Calculated properties

formula	space group	theory	remark	mixing enthalpy with respect to R$\bar{3}$m Nb$_{2}$V$_{3}$Al and R$\bar{3}$m Nb$_{2}$Ta$_{3}$Al [meV per atom]
Nb2TaV2Al	C2/m	SCAN	doubtful: it includes the strain energy of another functional's geometry	-7.200